First-principles data

compound; symmetry; system; theory; remark; result; experiment
BeO; I4/m; -; HSE06; -; calculated band gap 8.36 eV; BeO (wurtzite, P63mc): band gap = 10.59 eV
LaPdSi; I4_1md; under uniaxial strain of +0.75% in the [110] direction; PET-OMat-S (machine-learned potential); -; lowest optical phonon at the zone centre (negative if imaginary) 66.01 cm⁻¹; -
PdNi2Ga; P4/mmm; biaxially strained by +1.6% in the (110) plane, cell otherwise fixed; r2SCAN; -; lowest optical phonon at the zone centre (negative if imaginary) 112.8 cm⁻¹; -
Sr3Ag2Mg2P4; P-3m1; biaxially strained by -2% in the (10-10) plane; r2SCAN; without LO-TO splitting; highest zone-center phonon frequency 356 cm-1; -